Computed values

reduced-density amorphous InGaZnO4 (ρ = 4.75 g cm⁻³), O atom (neighbours Ga at 1.82 Å (which has 4 O), In at 2.05 Å (4 O), Zn at 2.17 Å (4 O); 3.08 Å from the defect) at an O vacancy holding one H (charge +1; as H on metal; the missing O was bonded to 2 In and 1 Ga; nearest metals Ga at 1.7 Å, In at 2.1 Å, Zn at 3.3 Å, In at 3.4 Å and In at 3.6 Å); r²SCAN ΔSCF (remark: not checked against measurements; a learned potential made the glass; includes a lasting rearrangement of the glass; without the cell's charged background, about 0.2 eV higher per unit of positive charge); core-level O 1s binding-energy shift (relative to its element's mean in the defect-free film): -0.14 eV